Q: What does B2GP-PLYP-D3(BJ)//ωB97X-D3(BJ) give for gaseous TiCpBr (name: bromo(cyclopentadienyl)titanium) (remark: the singlet is spin-contaminated, so the true gap is probably about twice this)?
A: The ΔE_elec(singlet − triplet) is 0.36 eV.

Task: estimate the B2GP-PLYP-D3(BJ)//ωB97X-D3(BJ) result for gaseous Mo(NtBu)Cl2 (name: (tert-butylimido)dichloromolybdenum) (remark: the singlet is spin-contaminated, so the true gap is probably about twice this).
Answer: ΔE_elec(singlet − triplet) 0.13 eV